First-principles data

| formula | case | method | remark | result |
|---|---|---|---|---|
| aqueous cleavage of the Si-O bond of the silicon oxynitride cluster model Si(NH2)(OH)2-OSiH3 by two HF | with 3 extra water molecules treated explicitly, 1 mol L⁻¹ preassembled etchant, via an associative pathway | ωB97M-V/SMD//B3LYP-D4 | this method missed its lab check | electronic energy of the third intermediate (an adduct) with respect to the isolated reactants -115.4 kJ/mol; electronic energy of the fourth transition structure (breaking of the Si–O bond) measured from the reactants at infinite separation -102.9 kJ/mol; electronic energy of the post-reaction complex with respect to the separated reactants -138.2 kJ/mol |
| the aqueous oxidation of the Si-B bond of SiH2(OH)-BH3⁻ (a cluster model of boron-doped silicon) by H2SO5 | 3 further explicit waters, etchant at 1 mol/L, its parts already together, multistep oxidation | ωB97M-V/SMD//B3LYP-D4 | this method missed its lab check | electronic energy of the third intermediate (an adduct) with respect to the isolated reactants -66.9 kJ/mol; electronic energy of the post-reaction complex with respect to the separated reactants -560.4 kJ/mol |